Formula & System & Functional & Remark & Fragmentation energy at 0 K [eV] \\
\hline
gas-phase dissociation Al(acac)2⁺ → Al(acac) + acac⁺ (rearranged) & acac: acetylacetonato & ωB97M-V//ωB97X-D3(BJ) & not checked against measurements & 8.42 \\
formation of the LaCl2⁻ product ion from gas-phase LaCl2(SH)⁻ by SH loss & - & ωB97M-V//ωB97X-D3(BJ) & not checked against measurements & 4.07 \\
gas-phase elimination of atomic fluorine from MoOF3⁺ yielding MoOF2⁺ & - & ωB97M-V//ωB97X-D3(BJ) & not checked against measurements & 4.98 \\
gas-phase fragmentation of the SnHCl3⁻ anion to Cl⁻ and neutral SnHCl2 & - & ωB97M-V//ωB97X-D3(BJ) & not checked against measurements & 2.00 \\
gas-phase dissociation SiHEt2⁻ → SiHEt⁻ + C2H5 & - & ωB97M-V//ωB97X-D3(BJ) & not checked against measurements & 2.88 \\
gas-phase dissociation HfH(NMe2)3⁻ → Hf(NMe2)3 + H⁻ & - & ωB97M-V//ωB97X-D3(BJ) & not checked against measurements; more diffuse functions might bind the anion more; the ion is at best metastable & 2.19 \\
the gas-phase dissociation CH2FCl⁺ → CH2Cl + F⁺ & - & ωB97M-V//ωB97X-D3(BJ) & not checked against measurements & 10.64 \\
gas-phase dissociation HfCp2Cl2⁺ → HfCp2Cl⁺ + Cl & - & ωB97M-V//ωB97X-D3(BJ) & not checked against measurements & 2.12 \\
gas-phase dissociation ZrMe3⁻ → ZrMe2⁻ + CH3 & - & ωB97M-V//ωB97X-D3(BJ) & not checked against measurements & 2.95 \\
gas-phase fragmentation of the PH(OH)⁻ anion to H⁻ and neutral P(OH) & - & ωB97M-V//ωB97X-D3(BJ) & not checked against measurements & 3.12 \\
anion dissociation (NbO(OH)⁻ → Nb(OH)⁻ + O, gas phase) & - & ωB97M-V//ωB97X-D3(BJ) & not checked against measurements; a ground state's spin is unsure & 7.70 \\
the gas-phase dissociation SiI(OMe)2⁻ → SiI(OMe)⁻ + OCH3 & - & ωB97M-V//ωB97X-D3(BJ) & not checked against measurements & 4.52 \\
breakup of free (CF3)2CO⁺ into the CF3⁺ fragment ion and its neutral partner CF3CO & parent molecule: hexafluoroacetone & ωB97M-V//ωB97X-D3(BJ) & not checked against measurements & 1.24 \\
gas-phase dissociation ZrH3(SH)⁺ (rearranged) → ZrH3⁺ + SH & - & ωB97M-V//ωB97X-D3(BJ) & not checked against measurements & 3.31 \\
the gas-phase dissociation ZnMe2⁺ → ZnMe + CH3⁺ & - & ωB97M-V//ωB97X-D3(BJ) & not checked against measurements & 3.88 \\
gas-phase dissociation ZnEtPh⁻ → ZnEt⁻ + Ph & - & ωB97M-V//ωB97X-D3(BJ) & not checked against measurements; the ion is at best metastable & 2.46 \\
gas-phase dissociation CrMe⁻ → Cr + CH3⁻ & - & ωB97M-V//ωB97X-D3(BJ) & not checked against measurements & 2.45 \\
the gas-phase dissociation CFBrI⁺ → CFBr + I⁺ & - & ωB97M-V//ωB97X-D3(BJ) & not checked against measurements & 3.72 \\
unimolecular dissociation pathway W(NH2)3⁻ → NH2⁻ + W(NH2)2 in vacuum & - & ωB97M-V//ωB97X-D3(BJ) & not checked against measurements; a ground state's spin is unsure & 3.83 \\
gas-phase elimination of atomic fluorine from SiHF2Cl⁺ yielding SiHFCl⁺ & - & ωB97M-V//ωB97X-D3(BJ) & not checked against measurements & 2.61 \\
the gas-phase dissociation MnCp2⁺ → MnCp⁺ + Cp & - & ωB97M-V//ωB97X-D3(BJ) & not checked against measurements; far from the other functionals & 3.37 \\
InH2(AsH3)⁺ → InH2⁺ + AsH3 (gas phase) & - & ωB97M-V//ωB97X-D3(BJ) & not checked against measurements & 1.03 \\
the gas-phase dissociation NH2⁺ → NH⁺ + H & - & ωB97M-V//ωB97X-D3(BJ) & not checked against measurements; a ground state's spin is unsure & 6.29 \\
the gas-phase dissociation GeMeBr2⁺ → GeBr2 + CH3⁺ & - & ωB97M-V//ωB97X-D3(BJ) & not checked against measurements & 3.54 \\
gas-phase fragmentation of the RuCl2Br⁻ anion to Cl⁻ and neutral RuClBr & - & ωB97M-V//ωB97X-D3(BJ) & not checked against measurements & 2.65 \\
gas-phase fragmentation of precursor ion [CH2FCHF]⁺ to rearranged product ion [CH2FCH]⁺ by neutral loss of F & parent molecule: 1,2-difluoroethyl radical & ωB97M-V//ωB97X-D3(BJ) & not checked against measurements & 3.66 \\
the gas-phase dissociation MoI3⁻ → MoI2⁻ + I & - & ωB97M-V//ωB97X-D3(BJ) & not checked against measurements & 2.64 \\
the gas-phase dissociation SiH3(iBu)⁺ → SiH2(iBu)⁺ + H & - & ωB97M-V//ωB97X-D3(BJ) & not checked against measurements & 1.07 \\
gas-phase dissociation MgH(NHMe)⁺ → MgH + NHMe⁺ (rearranged) & - & ωB97M-V//ωB97X-D3(BJ) & not checked against measurements & 1.46 \\
the gas-phase dissociation MoO2(acac)⁻ → MoO(acac)⁻ + O & acac: acetylacetonato & ωB97M-V//ωB97X-D3(BJ) & not checked against measurements; a ground state's spin is unsure; spin-contaminated & 6.70 \\
formation of the CoCl2⁻ product ion from gas-phase CoCl2(PH3)⁻ by PH3 loss & - & ωB97M-V//ωB97X-D3(BJ) & not checked against measurements & 0.22 \\
gas-phase dissociation Et2S2⁻ → CH3CH2SSCH2⁻ + CH3 & parent molecule: diethyl disulfide & ωB97M-V//ωB97X-D3(BJ) & not checked against measurements & 2.24 \\